{"formula": "O3-NaScO2", "sg": "R-3m", "xc": "DD-RSH-CAM", "absorption edge at α = 10 μm⁻¹ [eV]": 8.352, "reflectance (589 nm) [%]": 7.288, "refractive index at 589 nm": 1.740, "extinction coefficient at 589 nm": 0.000, "refractive index at 193 nm": 1.962, "extinction coefficient at 193 nm": 0.000}
{"formula": "HfO2", "sg": "Pa-3, No. 205", "xc": "DFT (PBEsol)", "absorption edge at α = 10 μm⁻¹ [eV]": 4.788, "reflectance (589 nm) [%]": 16.98, "refractive index at 589 nm": 2.402, "extinction coefficient at 589 nm": 0.000, "refractive index at 193 nm": 2.142, "lab value": "HfO2 (phase not stated): refractive index 1.95 (infrared)"}
{"formula": "TlAuI4", "sg": "C2/m, No. 12", "case": "pressure: 0.5 GPa", "xc": "hybrid DFT (HSE06)", "absorption edge at α = 10 μm⁻¹ [eV]": 1.824, "reflectance (589 nm) [%]": 29.13, "refractive index at 589 nm": 2.813, "extinction coefficient at 589 nm": 1.157, "refractive index at 193 nm": 1.569, "extinction coefficient at 193 nm": 1.592}
{"formula": "Sn3Cl2Br4", "sg": "P-3m1, No. 164", "xc": "hybrid DFT (HSE06)", "absorption edge at α = 10 μm⁻¹ [eV]": 3.827, "reflectance (589 nm) [%]": 16.45, "refractive index at 589 nm": 2.365, "extinction coefficient at 589 nm": 0.000, "refractive index at 193 nm": 1.878, "extinction coefficient at 193 nm": 1.881}
{"formula": "TlScSe2O8", "sg": "P-3m1, No. 164", "xc": "hybrid DFT (HSE06)", "absorption edge at α = 10 μm⁻¹ [eV]": 6.006, "reflectance (589 nm) [%]": 7.405, "refractive index at 589 nm": 1.748, "extinction coefficient at 589 nm": 0.000, "refractive index at 193 nm": 2.340, "extinction coefficient at 193 nm": 0.267}
{"formula": "Ba2MgSeO6", "sg": "Fm-3m", "case": "+1.2% biaxial strain in the (001) plane", "xc": "DFT (r2SCAN)", "absorption edge at α = 10 μm⁻¹ [eV]": 6.184, "reflectance (589 nm) [%]": 13.48, "refractive index at 589 nm": 2.149, "extinction coefficient at 589 nm": 0.134, "refractive index at 193 nm": 2.500, "extinction coefficient at 193 nm": 0.350}
{"formula": "Mg2ZnCdO4", "sg": "C2/m", "case": "on the lattice of Mg2ZnGeO4", "xc": "hybrid DFT (HSE06)", "absorption edge at α = 10 μm⁻¹ [eV]": 4.571, "reflectance (589 nm) [%]": 9.784, "refractive index at 589 nm": 1.910, "extinction coefficient at 589 nm": 0.000, "refractive index at 193 nm": 2.115, "extinction coefficient at 193 nm": 0.453}
{"formula": "ZnSr2F6", "sg": "I4/mmm, No. 139", "xc": "DD-r²SCANH", "absorption edge at α = 10 μm⁻¹ [eV]": 11.22, "reflectance (589 nm) [%]": 2.973, "refractive index at 589 nm": 1.417, "extinction coefficient at 589 nm": 0.000, "refractive index at 193 nm": 1.461, "extinction coefficient at 193 nm": 0.000}
{"formula": "Pb3MgS2SeTe", "sg": "I4mm, No. 107", "case": "uniaxial strain ∥ [110]: +0.8%", "xc": "MS1", "absorption edge at α = 10 μm⁻¹ [eV]": 1.605, "reflectance (589 nm) [%]": 46.33, "refractive index at 589 nm": 4.640, "extinction coefficient at 589 nm": 1.665, "refractive index at 193 nm": 1.256, "extinction coefficient at 193 nm": 1.833}
{"formula": "Zn2SnCdTe4", "sg": "I-4, No. 82", "xc": "hybrid DFT (HSE06)", "absorption edge at α = 10 μm⁻¹ [eV]": 1.859, "reflectance (589 nm) [%]": 41.91, "refractive index at 589 nm": 3.887, "extinction coefficient at 589 nm": 1.698, "refractive index at 193 nm": 1.320, "extinction coefficient at 193 nm": 2.207}
{"formula": "CrZn3O6", "sg": "R3, No. 146", "xc": "mBJ", "absorption edge at α = 10 μm⁻¹ [eV]": 1.316, "reflectance (589 nm) [%]": 27.08, "refractive index at 589 nm": 2.702, "extinction coefficient at 589 nm": 1.057, "refractive index at 193 nm": 1.375, "extinction coefficient at 193 nm": 0.848}
{"formula": "InGa6P4Sb3", "sg": "Cm", "case": "+1% uniaxial strain along [010]", "xc": "hybrid DFT (HSE06)", "absorption edge at α = 10 μm⁻¹ [eV]": 2.275, "reflectance (589 nm) [%]": 35.45, "refractive index at 589 nm": 3.910, "extinction coefficient at 589 nm": 0.346, "refractive index at 193 nm": 1.353, "extinction coefficient at 193 nm": 2.817}
{"formula": "BaPbAl4Se4Te4", "sg": "C222", "case": "on the lattice of BaCaAl4Se4Te4", "xc": "evGW0@r²SCAN", "absorption edge at α = 10 μm⁻¹ [eV]": 3.252, "reflectance (589 nm) [%]": 22.50, "refractive index at 589 nm": 2.805, "extinction coefficient at 589 nm": 0.000, "refractive index at 193 nm": 2.071, "extinction coefficient at 193 nm": 2.058}
{"formula": "HfSn2PtS8", "sg": "P3m1", "case": "+3.6% biaxial strain in the (0001) plane", "xc": "TM", "absorption edge at α = 10 μm⁻¹ [eV]": 1.795, "reflectance (589 nm) [%]": 34.52, "refractive index at 589 nm": 3.606, "extinction coefficient at 589 nm": 0.902, "refractive index at 193 nm": 2.296, "extinction coefficient at 193 nm": 1.861}
{"formula": "AgInTe2", "sg": "P21", "xc": "DFT (r2SCAN)", "absorption edge at α = 10 μm⁻¹ [eV]": 1.705, "reflectance (589 nm) [%]": 31.63, "refractive index at 589 nm": 3.275, "extinction coefficient at 589 nm": 0.941, "refractive index at 193 nm": 1.398, "extinction coefficient at 193 nm": 2.003, "lab value": "AgInTe2 (chalcopyrite, I-42d): refractive index 3.4"}
{"formula": "Ta2SnO6", "sg": "C2/c, No. 15", "xc": "DFT (r2SCAN)", "absorption edge at α = 10 μm⁻¹ [eV]": 3.086, "reflectance (589 nm) [%]": 19.21, "refractive index at 589 nm": 2.561, "extinction coefficient at 589 nm": 0.000, "refractive index at 193 nm": 2.174, "extinction coefficient at 193 nm": 1.563, "lab value": "refractive index 2.388 (at 589 nm, least principal value)"}